Simulation summary

* Si2H6* → SiH3SiH2* + H* reaction on CO-precovered (6.2 CO/nm²) RuSi(110) of CsCl type with Ru/Si termination, in-plane cell area 0.97 nm²: r²SCAN+rVV10//rev-vdW-DF2 (remark: not checked against measurements; an adsorbate has partly split; an adsorbed state may be short-lived; it may split as it lands) reaction energy with each species adsorbed separately -0.81 eV
* Ga-Zn-O in the amorphous phase (Ga:Zn at. ratio 1:2), Ga atom (bonded to 4 O; 2.44 Å from the defect) at an O vacancy with one H 2.1 Å away (charge +1; as H on metal; the missing O was bonded to 3 Ga; the metals nearest to the vacant site are Ga at 1.9 Å, Ga at 2.2 Å, Ga at 2.4 Å, Zn at 2.6 Å and Zn at 2.7 Å): r²SCAN (remark: such values missed their lab check; a learned potential made the glass; the sign means little, as η is near 1) ⁷¹Ga NMR quadrupolar coupling parameter C_Q 27.1 MHz, η (EFG) 0.95
* α-Al2O3 [R-3c], N on O's site next to Y on Al's site, charge 0, spin 1/2, about C1 symmetry, nucleus: Al with 5 O at 1.86 to 2.01 Å and 1 N at 1.99 Å, 1.99 Å from the atom with the most spin: r²SCAN on HSE06 geometries e²qQ/h of ²⁷Al -4.72 MHz, integrated spin magnetization in the atom's Voronoi volume -0.001 electrons
* alpha-bismuth(III) telluride, Pd_Bi: HSE (remark: a charge may not be stable; this method missed its lab check) minimum stable charge q_min -3 e
* bare Cu2O(111), intact adsorbed SiMe3Cl, coverage 0.81 per nm²: r²SCAN on r²SCAN+rVV10 geometries (remark: another termination may be more stable; the surface is metastable, as it has a lower form; includes a rearrangement of the slab; at best metastable, as a reacted form is lower) adsorbate-induced vacuum level shift relative to the adsorbate-free surface -1.20 eV
* SiH2Cl2* → SiH2Cl* + Cl* on Si-terminated IrSi(011) (b < a < c) with 5.1 F nm⁻² preadsorbed, in-plane cell area 1.57 nm²: harmonic transition-state theory on r²SCAN+rVV10//rev-vdW-DF2 (remark: the same calculation in rev-vdW-DF2 missed its lab check on clean surfaces' barriers; only an estimate, as no saddle converged) log10 of the reverse rate constant in s⁻¹ at 300 °C, per site at unit coverages 3.5
* GaAs [F-43m], interstitial O at the Ga core of the perfect 60° dislocation, Burgers vector 1/2⟨110⟩, line along ⟨110⟩, glide plane (111), core structure: glide set, with a 5/7 ring and a single period, one defect per 16.0 Å of line: r²SCAN nearest-neighbor distance of O at the dislocation core, charge state 0 1.83 angstrom, Löwdin charge on O at the dislocation core in charge state 0 -0.69 e, lowest-energy site to core center distance (q = 0) 0.8 angstrom, excess Voronoi cell volume in the defect-free core at its preferred segregation site (charge state 0) 4.9 %
* step N2O* → N2* + O* on hfac-precovered Rh(111) (1.3 hfac/nm²), 1.57 nm² cell, hfac: hexafluoroacetylacetonate: RPBE//rev-vdW-DF2 (remark: the reactant is unbound in this method, so this means little) activation energy from the adsorbed reactant 0.10 eV
* amorphous Si4O5N2, reaction Si-O + H2 → Si-H + H-O of one molecule with one Si-O bond, at one 1.65 Å bond picked as typical, with the attacked Si bonded to 2 O and 2 N, and the leaving O to 2 Si at an angle of 139° to the bond: transition-state theory on r²SCAN+rVV10 (remark: not checked against measurements; a learned potential made the glass; may be several orders of magnitude too high; the highest of 2 saddles; no tunnelling or back reaction) log10 of the first-order rate constant in s⁻¹ at 25 °C for a molecule adjacent to the bond -30.6, lg r at 25 °C (reaction frequency r per bond in s⁻¹, gas uptake equilibrated at 1 bar) -39.7
* α-AlF3(01-12) at its sixfold site, reaction Al(THF)* + THF(g) → Al(THF)2* at a top Al atom (originally bonded to 6 F), 1.92 nm² cell: r²SCAN+rVV10 (remark: not checked against measurements; a state may be metastable) reaction energy of the ligand's uptake -0.17 eV
* Al3Sc (L12, Cu3Au structure type), Σ5 (310)[001] symmetric tilt GB, Ta on Sc site, Sc substitutional site, 3.7 Å off the boundary plane, 1 solute/1.06 nm²: r²SCAN (remark: not checked against measurements) ΔE_seg from a substitutional site in bulk Al3Sc (negative = attractive) -0.48 eV
* Ti(NMe2)4 adsorbed on fluorinated β-Ga2O3(010), with 2.9 terminal F and 8.7 bridging F per nm², adsorbed as the whole molecule, 0.73 per square nanometre: r²SCAN+rVV10 (remark: the surface is metastable, as it has a lower form) surface deformation energy 2.05 eV, energy cost of distorting the adsorbate from its free geometry to its adsorbed geometry 1.98 eV, adsorbate-slab interaction energy, excluding deformation energies -7.70 eV, Ec^nl contribution to E_ads -0.96 eV
* Zn-doped AlAs (F-43m, 6.25% of Al sites substituted, 1.4×10²¹ cm⁻³), neutral dopants arranged periodically, fixed undoped r2SCAN cell, without spin-orbit interaction: LAK on r²SCAN geometries (remark: the same calculation in HSE06 missed its lab check) theoretical band-gap change ΔEg for jellium hole doping of the pure host to the same carrier concentration 0.042 eV, optical effective mass of the undoped host with the same number of holes in a jellium background 0.598 m_e, unscreened plasma energy of the pristine host with as many holes and a uniform compensating background charge 1.77 eV
* Ga-Zn-O in the amorphous phase (Ga:Zn at. ratio 2:1), O atom (bonded to 1 Ga and 2 Zn; 2.10 Å from the defect) at interstitial H (charge -1; as a hydroxyl; nearest metals Zn at 2.3 Å, Ga at 2.5 Å, Ga at 3.1 Å, Zn at 3.4 Å and Ga at 3.4 Å): r²SCAN (remark: such values missed their lab check; a learned potential made the glass; metals trap two of the electrons; the sign means little, as η is near 1) nuclear quadrupole coupling constant C_Q of ¹⁷O 4.04 MHz, η (EFG) 0.91
* gallium(III) nitride, (B_Ga + Mn_Ga) complex, charge +2, spin 1, about Cs symmetry, nucleus: Mn with 4 N at 1.69 to 1.85 Å, part of the defect and with the most spin: DD-PBE0 on HSE06 geometries (remark: transition-metal guests' couplings missed their lab check; the orbital term is left out, and may be large) A_iso(⁵⁵Mn) -81.0 MHz, A_aniso(⁵⁵Mn) (A∥ = A_iso + 2A_aniso) -30.1 MHz
* bare Mo(110), C atom (bonded to 3 H and N; one of 9 alike) of intact adsorbed Ta(NMe2)5, coverage 0.89 per nm²: PBEsol ΔSCF on r²SCAN+rVV10 geometries (remark: not checked against measurements; partly dissociated, with a bond stretched by over 18%; at best metastable, as a reacted form is lower) C 1s binding energy plus the adsorbate-free surface's work function, minus the 1s binding energy of C bonded to 3 H and N in gas-phase Ta(NMe2)5 -0.51 eV
* H-terminated Ge(001)-(2×1) with Si as the outermost atomic layer, reaction H* + H* → H2(g) (recombinative desorption) at neighbouring atoms of two dimers in one row (Si-H and Si-H), A = 2.56 nm² per surface cell: transition-state theory on RPBE//r²SCAN+rVV10 (remark: r2SCAN+rVV10 missed its lab check on barriers) decadic logarithm of the kinetic constant for passing over the barrier, k in s⁻¹, at 300 °C -4.2, decadic logarithm of the kinetic constant for passing over the barrier, k in s⁻¹, at 400 °C -1.5, decadic logarithm of the kinetic constant for passing over the barrier, k in s⁻¹, at 500 °C 0.5
* hafnia [No. 29], polar orthorhombic, axes b < c < a, uniaxial tension along [100], other stresses relaxed: r²SCAN true stress in tension at 1% strain 3.27 GPa, true stress in tension at 2.5% strain 7.60 GPa, true stress in tension at 3.8% strain 10.2 GPa, true stress in tension at 4.4% strain 11.0 GPa, true stress in tension at 5% strain 10.9 GPa
* Al4Sb3As [P-43m], Rh on Al's site, an ordered alloy: r²SCAN+rVV10 nearest-neighbor Rh-As distance (charge state +1) 2.44 angstrom, off-centre displacement of the Rh atom at charge +1 0.17 angstrom
* Ir [Fm-3m], Cl-O pair (both atoms off-center substitutionals on Ir sites), periodic simulation cell of 108 sites: PBEsol on rescaled r²SCAN geometries (remark: not checked against measurements; may include binding to the vacancies beside the guests; the two sharing one site, which wasn't tried, may be lower; the interaction reaches far, so further shells and periodic images may matter; only an order of magnitude, with no vibrational entropy) log10 of the equilibrium association constant K = [XY]/([X][Y]) in dilute solution at 100 °C (pair and free-solute concentrations per host atom) 23.1, log10 of the equilibrium association constant K = [XY]/([X][Y]) in dilute solution at 400 °C (pair and free-solute concentrations per host atom) 12.6
* substitutional Si on the C site near the interface of nitrided SiO2 on 4H-SiC(11-20), distance to interface 2: 3.8 Å, within 4H-SiC, site coordination: 4 Si: HISS (remark: one site in one model; shallow levels aren't counted) equilibrium defect charge at EF − EV = 0, referenced to the 4H-SiC valence band 2 e, stable charge state at the CBM of 4H-SiC 0.00 e
* isolated slab with 8 metal-atom layers built from bulk P42/nmc Hf0.5Zr0.5O2 in the (100) orientation, Miller indices referred to a 3.6 × 3.6 × 5.2 Å cell, alternating Hf and Zr planes, 3 O adsorbed as peroxide per 37 Å² cell on each surface: r²SCAN+rVV10 (remark: not checked against measurements; it may have no barrier to the lower form; only metastable) avg. cation Bader charge, cation layer no. 1 from higher-vacuum-level surface 2.62 e, avg. cation Bader charge, cation layer no. 2 from higher-vacuum-level surface 2.68 e, avg. cation Bader charge, cation layer no. 3 from higher-vacuum-level surface 2.68 e, avg. cation Bader charge, cation layer no. 4 from higher-vacuum-level surface 2.68 e, avg. cation Bader charge, cation layer no. 5 from higher-vacuum-level surface 2.69 e, avg. cation Bader charge, cation layer no. 6 from higher-vacuum-level surface 2.69 e
* polar orthorhombic (Pca21) HfO2 with Sc on 6.25% of the cation sites and V on 6.25% of the cation sites, stress-free, one quasi-random Hf28Sc2V2O64 cell, uniform polarization reversal with oxygen crossing the cation planes, through Pbcm: r²SCAN+rVV10 anion switching displacement relative to the cations (mean) 0.777 angstrom, average effective charge carried by an anion during switching -2.07 e
* Lu-doped tetragonal (P42/nmc) HfO2 with Lu on 6.25% of cation sites and compensating vacancies on 1.56% of O sites, epitaxial constraint: polar phase (001), biaxial strain +2%, orientation of lowest energy for this phase, 1 SQS, Hf30Lu2O63: r²SCAN+rVV10 (remark: this method missed its lab check; the tetragonal cell is distorted, and is tetragonal only on average) average clamped static dielectric constant 27.2, static ε^S33 in the film frame, with the fourfold axis in the film plane 26.9, smallest principal static relative permittivity, strain-clamped 17.0, intermediate principal low-frequency dielectric constant at constant strain, ionic plus electronic 26.7, greatest principal value of the static relative permittivity tensor at zero strain change 37.9
* an extra Zn atom in amorphous Ru72B28, relaxed from the largest voids, mean over sites: PBEsol on r²SCAN geometries (remark: not checked against measurements; a learned potential made the glass; some hops end in hardly any well) E_sol at the saddle point of the easiest hop, referenced to bulk Zn 2.33 eV
* vapor-phase conversion of MoF6 and Ga(CH3)3 into Mo(CH3)F5 and Ga(CH3)2F by exchange of ligands: r²SCAN-D4//ωB97X-D3(BJ) (ωB97X-V for some structures) (remark: not checked against measurements) enthalpy of activation at 298 K (singlet pathway, from separated reactants) 17.1 kJ/mol
* SiI3OCH3* dissociation into CH3O* + SiI3* on the silicon-terminated (210) surface of HfSi (b < c < a setting): optB88-vdW//rev-vdW-DF2 (remark: the same calculation in rev-vdW-DF2 missed its lab check; the path may rise further; it probably has a faster way to split; only an estimate, as no saddle converged) ETS − E(gas-phase reactant) -2.60 eV
* amorphous InGaZnO4 surface with 6.9 OH groups per nm², band of the symmetric C-H stretch of CH3 bonded to C (one mode per cell) at the reacting site after the step O-H* + ZnEt2 → O-ZnEt* + C2H6, in-plane cell area of 1.2 nm²: r²SCAN+rVV10 (remark: one small patch, and a learned potential made the glass; noisy force constants; the product may have lower forms) Cartesian IFC between the bonded atoms in the bond direction 29.0 eV/Å²
* clean Al(111) surface, surface Al atom (bonded to 9 Al, and to Co of the adsorbate; 0.2 Å above the adsorbate-free surface's top heavy atom; one of 3 alike) beside intact adsorbed CoCp(CO)2, 0.91 nm⁻² coverage: r²SCAN+rVV10 (remark: partly dissociated, with a bond stretched by over 18%) shortest Al–Al bond length 2.79 angstrom, maximum bond distance r_max(Al–Al) 2.95 angstrom, Al(surface)-Co(adsorbate) bond distance 2.46 angstrom
* SiGe (F-43m) with V replacing 3.12% of the Si atoms (7.3×10²⁰ cm⁻³), ordered alloy, neutral dopants in a periodic supercell, undoped r2SCAN lattice parameters, without SOC: HSE06 on r²SCAN geometries (remark: not checked against measurements) centroid of the second-lowest majority-spin V d band in the conduction band, measured from the valence band maximum 1.85 eV, minimum energy of the second-lowest majority-spin V d band within the conduction band, measured from the valence-band edge 1.85 eV, E_top of the second-lowest majority-spin V d conduction-band level − E_VBM 1.85 eV, occupation of the second-lowest resonant V d level in the conduction band, spin-majority channel 0.0 %, share on V of the second-lowest majority-spin V d level in the conduction band 42 %
* rhombohedral LaAlO3 [R-3c], Co on Al's site, net spin 1 μB at charge +1 and 0 μB at charge 0: DD-r²SCAN (remark: a lower electronic state was found) (+/0) defect level above the top of the valence band 1.29 eV, (+/0) defect level below the bottom of the conduction band 4.95 eV
* F⁻-assisted Si–Ge bond oxidation by H2O2 in water for the SiH(GeH3)(OH)-GeH3 cluster model of SiGe, +3 explicit H2O, [preassociated etchant] = 1 M, stepwise oxidation: ωB97M-V/SMD//B3LYP-D4 (remark: this method missed its lab check; the change with temperature is unreliable; ωB97M-V's barriers for Ge and SiGe are far above those from measured etch rates) Δ‡G at 80 °C (greatest increase from the reactants or any preceding local minimum) 77.8 kJ/mol, log10 of the Eyring rate constant per bond (s⁻¹) at 80 °C and 1 M preassociated etchant 1.4